DFT results

amorphous Hf53Al47 oxide | r²SCAN (remark: a learned potential made the glass) | static dielectric constant 15.0
amorphous 66.7SiO2·14.8CaO·12.7ZnO·5.8B2O3 | r²SCAN (remark: a learned potential made the glass) | static dielectric constant 5.85
amorphous 75.8SiO2·24.2Y2O3 | r²SCAN (remark: a learned potential made the glass) | static dielectric constant 8.80
a-Si23C15N12H50 (at.%, mass density 2.273 g cm⁻³) | r²SCAN (remark: a learned potential made the glass) | static dielectric constant 7.60